Simulation summary

When a nanosheet of YClBr$_2$ (space group C2/m, No. 12) (3 layers) is calculated with optPBE-vdW, the E$_{vac}$ − E$_{CBM}$ is 3.7 eV. We ran r²SCAN+rVV10 on KGeNO (100) (space group Pca2$_1$, No. 29) (11.5 Å film) and found that its E$_{vac}$ − E$_{CBM}$ is 2.2 eV. When a nanosheet of Ga$_4$In$_2$Te$_3$S$_3$ (space group Cm, No. 8) (1 layer) is calculated with r²SCAN+D3(BJ) (remark: doubtful), the E$_{vac}$ − E$_{CBM}$ is 4.0 eV. When HfCu$_2$Ba$_2$S$_5$ (010) (space group C2/m, No. 12) (7.8 Å film) is calculated with r2SCAN, the E$_{vac}$ − E$_{CBM}$ is 2.6 eV. We ran HSE06 on ZnCd$_2$SSe$_2$ (110) (space group Cmc2$_1$, No. 36) (6.2 Å film) and found that its E$_{vac}$ − E$_{CBM}$ is 3.5 eV. When TiZnBaSe$_4$ (100) (space group P4/nbm, No. 125) (12.2 Å film) is calculated with r2SCAN, the E$_{vac}$ − E$_{CBM}$ is 4.1 eV. We ran HSE12 on a sheet of MnPd2O6 (space group P-31m) (2 layers) and found that its E$_{vac}$ − E$_{CBM}$ is 6.1 eV. We ran r2SCAN on gamma-manganese dioxide (001) (space group C2/m, No. 12) (6.0 Å film) (remark: not the ground state) and found that its E$_{vac}$ − E$_{CBM}$ is 7.0 eV. In experiments on MnO2 (β, P42/mnm), the electron affinity is 5.29 eV (pyrolytic, n-type, high vacuum after heat treatment). We ran PBEsol on Mg$_2$SrO$_3$ (100) (space group Immm, No. 71) (5.0 Å film) and found that its E$_{vac}$ − E$_{CBM}$ is 2.6 eV. When a nanosheet of ZrTeS$_4$ (space group P2/m, No. 10) (1 layer) is calculated with rVV10, the E$_{vac}$ − E$_{CBM}$ is 5.0 eV. We ran HSE06 on a sheet of SnO2 and found that its E$_{vac}$ − E$_{CBM}$ is 5.1 eV. When Y$_2$GeSb (001) (space group Cmcm, No. 63) (4.1 Å film) is calculated with SG4, the E$_{vac}$ − E$_{CBM}$ is 3.1 eV. When alumina (001) (space group P2$_1$/c, No. 14) (10.1 Å film) is calculated with r2SCAN, the E$_{vac}$ − E$_{CBM}$ is 4.6 eV. Experimentally, Al2O3 (phase not stated) has an electron affinity of 1.35 eV. When a sheet of AgCrO3F (space group C2/m) (2 layers) is calculated with HSEsol, the E$_{vac}$ − E$_{CBM}$ is 5.5 eV. When a nanosheet of 4H-cadmium bromide (1 layer) is calculated with r²SCAN+D3(BJ), the E$_{vac}$ − E$_{CBM}$ is 3.6 eV. We ran optB88-vdW on TlRbI$_2$ (10$\bar{1}$0) (space group R$\bar{3}$m, No. 166) (8.7 Å film) and found that its E$_{vac}$ − E$_{CBM}$ is 2.8 eV. We ran HSE06 on a sheet of 2H-WTe2 (space group P63/mmc) (3 layers) and found that its E$_{vac}$ − E$_{CBM}$ is 3.6 eV. We ran r²SCAN+D3(BJ) on a nanosheet of In$_2$Sb$_4$Se$_4$Te$_5$ (space group Cm, No. 8) (2 layers) and found that its E$_{vac}$ − E$_{CBM}$ is 4.8 eV. When the (010) surface of InAlSe2 (space group P-1) (10.1 Å film) is calculated with TM, the E$_{vac}$ − E$_{CBM}$ is 3.9 eV. We ran r²SCAN+rVV10 on a nanosheet of GeSb$_2$Se$_4$ (space group R3m, No. 160) (1 layer) (remark: doubtful) and found that its E$_{vac}$ − E$_{CBM}$ is 5.5 eV. When Cu$_2$TlKCl$_4$ (010) (space group I222, No. 23) (18.4 Å film) is calculated with r2SCAN, the E$_{vac}$ − E$_{CBM}$ is 3.1 eV. When HgRbF$_2$Br (110) (space group P2$_1$/m, No. 11) (11.7 Å film) is calculated with r2SCAN, the E$_{vac}$ − E$_{CBM}$ is 4.1 eV. When the (010) surface of ErSeO3Cl (space group Pnma) (3.5 Å film) is calculated with PBEsol, the E$_{vac}$ − E$_{CBM}$ is 6.2 eV. When gallium antimonide (001) (space group P4$_2$/mnm, No. 136) (8.7 Å film) is calculated with LAK, the E$_{vac}$ − E$_{CBM}$ is 4.0 eV. In experiments on GaSb (zinc blende, F-43m), the electron affinity is 4.06 eV.